We ran optB88-vdW//r2SCAN+rVV10 on the reaction WF6 → WF5* + F* at a full inhibitor layer of bis(dimethylamino)dimethylsilane (bound by SiMe2(NMe2)2 → SiC4H12N* + C2H6N*; 1.3 per nm²) on clean W(110) (1.48 nm² of surface per supercell) (remark: not checked against measurements; other bonds change too; the inhibitors move aside, over an unknown barrier) and found that its energy change of reaction from isolated reactants to adsorbed products is -3.15 eV.
When tricarbonyl(1,3-cyclohexadiene)ruthenium adsorbed on a full inhibitor layer of acetylacetone (enol) (bound by Hacac → C5H7O2* + ½ H2; 2.7 per nm²) on clean Cu(111) (1.48 nm² of surface per supercell) is calculated with r2SCAN+rVV10 (remark: the inhibitors move aside, over an unknown barrier), the d(C_mol···H_inh), shortest is 2.57 angstrom, the z(Ru, precursor) − z(top heavy atom, undisturbed layer) is 1.5 angstrom and the net charge of the adsorbed molecule by Bader charge analysis is -0.08 e.